DFT results

Crystal & Symmetry & Case & Method & Remark & Result & experiment \\
\hline
SnGeSi6 & Pm & +0.75% shear strain between [100] and [001] & r2SCAN meta-GGA & - & energy relative to the unstrained structure 0.178 meV per atom; shear component of the stress tensor 0.345 GPa & - \\
Ca2MgBiAs & Cmc21 & - & r2SCAN meta-GGA & - & mass per unit volume 4.631 g/cm3; mean nearest-neighbor separation 2.898 Å; unit cell dimension a 4.522 Å; length of lattice vector b 17.40 Å; c-axis length 7.079 Å; average nearest-neighbor distance at the 6-coordinate Bi site 3.121 Å & - \\
FeSi$_2$ & P4/mmm & +2% [001] uniaxial strain & HSEsol & without LO-TO splitting & ω$_{max}$(Γ) 552 1/cm & - \\
SrCaMgAs$_2$ & Cmc2$_1$ & - & r2SCAN+D3(BJ)-ATM & doubtful: it includes the strain energy of another functional's geometry & ΔE$_f$ -1.32 eV per atom & - \\
Li2RbPSe4 & I-42m & - & r2SCAN+D4 & - & total (electronic + ionic) dielectric constant 7.3 & - \\
LiZrRuAs & F$\bar{4}$3m & - & HSE06 hybrid DFT & - & computed min. direct gap 2.146 eV; hole effective mass (harmonic mean over directions) 0.582 m₀ & - \\
Ag2CoAl3 & P4/mmm & - & r2SCAN meta-GGA & - & computed band gap 0.00 eV & - \\
InGaBP$_3$ & P3m1 & -3% [0001] uniaxial strain & HSE06 hybrid DFT & - & computed band gap 0.82 eV & - \\
zinc-blende SiGe & F-43m & at 4.5 GPa & r2SCAN meta-GGA & - & mean atomic volume 20.3 Å3/atom & - \\
Pt$_4$Zn$_3$Al & I4/mmm & - & HSE06 hybrid DFT & - & density of states within about 0.2 eV of the Fermi energy 0.182 states/eV per atom; isotropic shear modulus μ (Hill approximation) 81.96 GPa; VRH-averaged elastic modulus E 215.2 GPa; C11 288.5 GPa; C12 158.0 GPa; C13 142.7 GPa & - \\
HfTiSnO$_6$ & P312 & - & DFT (PBEsol) & - & mean atomic volume 11.4 Å3/atom & - \\
Li2ScO6Cl & R-3 & - & DFT (PBEsol) & - & isotropic shear modulus μ (Hill approximation) 96.99 GPa; VRH-averaged elastic modulus E 236.5 GPa; C11 257.6 GPa; C12 59.17 GPa; C13 89.88 GPa & - \\
ZrVB4 & Immm & - & BEEF-vdW & - & computed band gap 0.00 eV & - \\
CoNi$_3$ & I4/mmm & - & HSE06 hybrid DFT & doubtful: the cell isn't fully relaxed & magnetization M 1.17 μB per atom & CoNi3 (Fm-3m): saturation moment per atom 0.9 μB (extrapolated to 0 K and infinite field, magnetic induction) \\
ScAgS$_2$ & C2 & - & PET-OMAD-S (machine-learned potential) & - & frequency of the lowest Γ-point optical mode (negative values denote imaginary frequencies) 52.71 1/cm & - \\
Si4C3Ge & I-42m & at 2.5 GPa & HSE06 hybrid DFT & - & volume change -1.389 % & - \\